DFT results

| Compound | Case | Functional | Remark | Quadrupole coupling eQVzz/h of ⁶⁷Zn [MHz] | Field-gradient asymmetry η | Net spin on the atom (in its Voronoi cell) [electrons] | Net s spin on the atom (in its PAW sphere) [electrons] | Net p spin on the atom (in its PAW sphere) [electrons] | Net d spin on the atom (in its PAW sphere) [electrons] |
|---|---|---|---|---|---|---|---|---|---|
| ZnO | Na$_\text{Zn}$–Ag$_\text{Zn}$ pair, charge -1, spin 1/2, about Cs symmetry, nucleus: Zn with 4 O at 1.92 to 1.98 Å, 3.11 Å from the atom with the most spin, mean of 2 alike | HSE06 | sensitive to the k-mesh | -11.1 | 0.44 | 0.003 | -0.001 | -0.001 | 0.003 |